Calculated properties

We ran PBEsol on BaAl2ZrO6 (R32) and found that its min. optical phonon freq. at Γ (imag. as negative) is -232.0 cm^-1.
We ran SevenNet-l3i5 (machine-learned potential) on Pt2NCl (P42, no. 77) and found that its incompressibility is 54 GPa.
When Zr2N2O (C2/m, no. 12) is calculated with PBE, the smallest separation between any zirconium atom and another atom is 2.076 Å.
When Mn3AlAuO8 (Cm, no. 8) is calculated with SevenNet-0 (machine-learned potential) (remark: doubtful: it relaxed to a cell whose proportions differ from the given one's by over 8%), the G_VRH is 43.91 GPa, the modulus of elasticity (Hill average) is 113.3 GPa, the Hill-averaged Poisson ratio is 0.290, the speed of sound (longitudinal, polycrystalline) is 5.149 km/s, the transverse elastic wave velocity in the polycrystal is 2.800 km/s and the Θ_D (elastic) is 408.7 K.
We ran PBE on HfZrTiGeO8 (I-4) (remark: doubtful: it includes the strain energy of another functional's geometry) and found that its ΔH_f is -2.9 eV atom⁻¹.
We ran PBE on NbHf3O8 (Pm-3m, no. 221) (at 4.5 GPa) and found that its average volume per atom is 11 Å³/atom.
We ran PBE+U on CrPdNa2F7 (Imma, no. 74) and found that its ΔH_f is -2.6 eV atom⁻¹.
When Al10CuTa (R-3, no. 148) (uniaxial strain ∥ [0001]: -1%) is calculated with PBEsol, the average volume per atom is 16 Å³/atom.